Sr₂TiO₄(001) (I4/mmm) covered by Bi₂O₃(101̄) (P2₁/c) was studied in r²SCAN+rVV10 with HSE06 band edges, where its conduction offset (film less substrate) equals 0.25 eV.
The In_Ba defect in monoclinic BaIn₂O₄ (space group P2₁/c) (4e (0.25, 0.74, 0.31), under optimal growth conditions for forming this defect) was studied in r²SCAN with HSE06 band edges (remark: further charges may be stable), where its formation energy with Fermi level at valence band top (charge 0) equals 0.91 eV.
trigonal Ge₂Sb₂Se₅ (space group P3̄m1) was studied in r²SCAN with spin–orbit coupling (remark: The undoped crystal's own electrons and holes change the coefficient by 10 μV/K or more up to 10¹⁸ per cm³ at 600 K and up to 10¹⁹ at 900 K, and the second set's often at heavier doping and lower temperature too. Those values hang on the gap, and on giving electrons and holes the same relaxation time. r2SCAN usually makes a gap too narrow. HSE06 gives these bands a gap of 0.38 eV), where its undoped Seebeck coefficient (a, 300 K) equals -24 μV/K.
Within r2SCAN meta-GGA, tetragonal IrIn₃ (space group P4₂/mnm) is found to have a field gradient Vzz (Ir) of -2.62 ×10²¹ V/m², a field gradient's asymmetry (Ir) of 0.25, a quadrupole coupling size (Ir) of 51.7 MHz and a highest NQR line (Ir) of 26.1 MHz.
Within r2SCAN meta-GGA, triclinic ZnGa₂SeS₃ (space group P1) is found to have a rms displacement at 298 K (Zn, a) of 0.105 Å, a rms displacement at 298 K (Zn, b) of 0.103 Å, a rms displacement at 298 K (Zn, c) of 0.107 Å, a rms displacement at 298 K (Ga, a) of 0.097 Å, a rms displacement at 298 K (Ga, b) of 0.097 Å and a rms displacement at 298 K (Ga, c) of 0.092 Å.
Within r²SCAN+rVV10, amorphous Sb18Se82 is found to have a mean coordination of 2.210 and a formation energy of -0.025 eV/atom.
trigonal Ba₃YRh₂O₉ (space group P3̄m1) was studied in r2SCAN meta-GGA, where its spin wave stiffness equals 408 meV Å² and its exchange stiffness equals 2.4 pJ/m.
Ra2ScIrO6 (space group Fm-3m) was studied in r2SCAN meta-GGA, where its spin wave stiffness equals 399 meV Å² and its exchange stiffness equals 2.3 pJ/m.